First-principles data

melt-quenched amorphous Se0.48As0.39Ge0.13
functional: r2SCAN with HSE06's shift
remark: a learned potential made the glass; this method failed a lab check: Tauc gap, between like materials
calculated optical gap E_opt from Tauc extrapolation: 1.40 eV

melt-quenched amorphous Si0.85Ca0.15O1.85
functional: r2SCAN with HSE06's shift
remark: a learned potential made the glass
calculated optical gap E_opt from Tauc extrapolation: 6.79 eV
n(633 nm): 1.508

amorphous Zr57Si26Hf17 oxide
functional: r2SCAN with HSE06's shift
remark: a learned potential made the glass
calculated optical gap E_opt from Tauc extrapolation: 5.29 eV
n(633 nm): 2.029

melt-quenched amorphous zirconium hafnium silicon yttrium oxynitride (Hf/(Zr+Hf+Si+Y) = 0.17, Si/(Zr+Hf+Si+Y) = 0.17, Y/(Zr+Hf+Si+Y) = 0.1, N/(N+O) = 0.15)
functional: r2SCAN with HSE06's shift
remark: a learned potential made the glass
calculated optical gap E_opt from Tauc extrapolation: 4.12 eV
n(633 nm): 2.159

melt-quenched amorphous Al0.54B0.25Si0.16Sr0.05O1.56
functional: r2SCAN with HSE06's shift
remark: a learned potential made the glass
calculated optical gap E_opt from Tauc extrapolation: 6.41 eV
n(633 nm): 1.593

amorphous In52Al25Zr13W10 oxide
functional: r2SCAN with HSE06's shift
remark: a learned potential made the glass
calculated optical gap E_opt from Tauc extrapolation: 3.69 eV
n(633 nm): 1.991

melt-quenched amorphous Se0.31Ge0.25Te0.24Sb0.2
functional: r2SCAN with HSE06's shift
remark: a learned potential made the glass; this method failed a lab check: Tauc gap, between like materials
calculated optical gap E_opt from Tauc extrapolation: 0.812 eV

melt-quenched amorphous Ta0.35La0.34Hf0.31O2
functional: r2SCAN with HSE06's shift
remark: a learned potential made the glass
calculated optical gap E_opt from Tauc extrapolation: 5.08 eV
n(633 nm): 2.066

melt-quenched amorphous Hf0.59La0.22Ti0.19O1.89
functional: r2SCAN with HSE06's shift
remark: a learned potential made the glass
calculated optical gap E_opt from Tauc extrapolation: 4.58 eV
n(633 nm): 2.111

amorphous Hf68Ge25Al7 oxide
functional: r2SCAN with HSE06's shift
remark: a learned potential made the glass
calculated optical gap E_opt from Tauc extrapolation: 5.40 eV
n(633 nm): 1.975

melt-quenched amorphous Si0.31Zr0.24Al0.23Ti0.22O1.89
functional: r2SCAN with HSE06's shift
remark: a learned potential made the glass
calculated optical gap E_opt from Tauc extrapolation: 4.69 eV
n(633 nm): 1.861

melt-quenched amorphous silicon zirconium oxynitride (Zr/(Si+Zr) = 0.19, N/(N+O) = 0.65)
functional: r2SCAN with HSE06's shift
remark: a learned potential made the glass
calculated optical gap E_opt from Tauc extrapolation: 3.62 eV
n(633 nm): 2.005

melt-quenched amorphous Se0.52Ge0.28As0.1Si0.1
functional: r2SCAN with HSE06's shift
remark: a learned potential made the glass; this method failed a lab check: Tauc gap, between like materials
calculated optical gap E_opt from Tauc extrapolation: 1.28 eV

melt-quenched amorphous silicon magnesium yttrium oxynitride (Mg/(Si+Mg+Y) = 0.33, Y/(Si+Mg+Y) = 0.09, N/(N+O) = 0.4)
functional: r2SCAN with HSE06's shift
remark: a learned potential made the glass
calculated optical gap E_opt from Tauc extrapolation: 5.15 eV
n(633 nm): 1.818

melt-quenched amorphous silicon calcium yttrium oxynitride (Ca/(Si+Ca+Y) = 0.17, Y/(Si+Ca+Y) = 0.11, N/(N+O) = 0.2)
functional: r2SCAN with HSE06's shift
remark: a learned potential made the glass
calculated optical gap E_opt from Tauc extrapolation: 5.44 eV
n(633 nm): 1.716

melt-quenched amorphous Hf0.62Zr0.33La0.05O1.98
functional: r2SCAN with HSE06's shift
remark: a learned potential made the glass
calculated optical gap E_opt from Tauc extrapolation: 5.18 eV
n(633 nm): 2.134

amorphous Si75Y17Ca8 oxynitride with 75% N
functional: r2SCAN with HSE06's shift
remark: a learned potential made the glass
calculated optical gap E_opt from Tauc extrapolation: 4.19 eV
n(633 nm): 1.990

melt-quenched amorphous silicon magnesium oxynitride (Mg/(Si+Mg) = 0.16, N/(N+O) = 0.69)
functional: r2SCAN with HSE06's shift
remark: a learned potential made the glass
calculated optical gap E_opt from Tauc extrapolation: 4.84 eV
n(633 nm): 1.871

melt-quenched amorphous Ge0.38Se0.33Ga0.29
functional: r2SCAN with HSE06's shift
remark: a learned potential made the glass; this method failed a lab check: Tauc gap, between like materials
calculated optical gap E_opt from Tauc extrapolation: 0.943 eV

melt-quenched amorphous silicon calcium yttrium oxynitride (Ca/(Si+Ca+Y) = 0.32, Y/(Si+Ca+Y) = 0.18, N/(N+O) = 0.47)
functional: r2SCAN with HSE06's shift
remark: a learned potential made the glass
calculated optical gap E_opt from Tauc extrapolation: 4.27 eV
n(633 nm): 1.908

melt-quenched amorphous Ge0.5S0.39Sn0.11
functional: r2SCAN with HSE06's shift
remark: a learned potential made the glass; this method failed a lab check: Tauc gap, between like materials
calculated optical gap E_opt from Tauc extrapolation: 0.788 eV

melt-quenched amorphous Mg0.29Zr0.29Ti0.26La0.16O1.63
functional: r2SCAN with HSE06's shift
remark: a learned potential made the glass
calculated optical gap E_opt from Tauc extrapolation: 4.60 eV
n(633 nm): 2.076

melt-quenched amorphous Zr0.85Ti0.15Ox
functional: r2SCAN with HSE06's shift
remark: a learned potential made the glass
calculated optical gap E_opt from Tauc extrapolation: 4.46 eV
n(633 nm): 2.236

melt-quenched amorphous hafnium magnesium zirconium silicon oxynitride (Mg/(Hf+Mg+Zr+Si) = 0.17, Zr/(Hf+Mg+Zr+Si) = 0.15, Si/(Hf+Mg+Zr+Si) = 0.06, N/(N+O) = 0.11)
functional: r2SCAN with HSE06's shift
remark: a learned potential made the glass
calculated optical gap E_opt from Tauc extrapolation: 4.55 eV
n(633 nm): 2.102